PdCu4Sn (F-43m) by r²SCAN → λ 0.610, electron mean free path at 300 K 4.944 nm
TiTa3 (Cmcm) by r²SCAN (remark: doubtful) → λ 1.801, electron mean free path at 300 K 1.238 nm